gaseous Hf(OMe)4(PMe3)⁺, doublet, cation of: tetramethoxo(trimethylphosphine)hafnium by ωB97X-D3(BJ) -> Hirshfeld spin population on the trimethylphosphine ligand 0.74